Task: estimate the r2SCAN meta-GGA result for a thin (110)-oriented layer of Zr4NS (thickness ≈ 8 Å, indexed as {100} in the underlying tetragonal cell, O substituted for the outermost S).
Answer: vacuum work function 3.19 eV